Simulation summary

Q: What does MACE-MPA-0 (machine-learned potential) give for Nb2RuNiSi2 [R-3m]?
A: The shear modulus (Hill average) is 41.06 GPa, the Young's modulus (Hill average) is 111.5 GPa, the elastic constant C11 is 169.9 GPa, the elastic constant C12 is 103.8 GPa, the elastic constant C13 is 108.3 GPa and the elastic constant C33 is 204.1 GPa.

Task: estimate the PET-OMAD-S (machine-learned potential) result for ordered Si₀.₂₅Ge₀.₇₅ [P3m1].
Answer: volume 22 Å³/atom

Q: What does GGA-PBE give for antiperovskite GaCr₃N?
A: The density of states within about 0.2 eV of the Fermi level is 1.059 states/eV per atom.

Q: What does GGA-PBE give for Sn₄Ag₃Pt [P2/m]?
A: The density of states within about 0.2 eV of the Fermi level is 0.365 states/eV per atom.

Task: estimate the GGA-PBEsol result for Zn₂MgO₃ [Imm2] (uniaxial strain ε = -1.2% along [001]).
Answer: lowest optical phonon at the zone centre (negative if imaginary) 120.9 cm⁻¹, mean electronic relative permittivity 4.160 and long-wavelength refractive index (mean over directions) 2.039

Q: What does SevenNet-l3i5 (machine-learned potential) give for Pb₆SSe₂Te₃ [C2] (biaxially strained by +0.8% in the (100) plane)?
A: The volume is 32 Å³/atom.

Task: estimate the r2SCAN+SOC result for a sheet of BiSbS₃ (using the BiSbSe₃ cell parameters) (remark: doubtful).
Answer: electron affinity 5.7 eV

Task: estimate the rev-vdW-DF2 result for Al₂B₄N₅P [Cm] (biaxially strained by +0.8% in the (001) plane).
Answer: volume 12 Å³/atom